orthorhombic KRb3Hg2O4 (space group Amm2, #38) | DFT-PBE (remark: doubtful) | average bond length from Hg to its 2 closest atoms 1.984 Å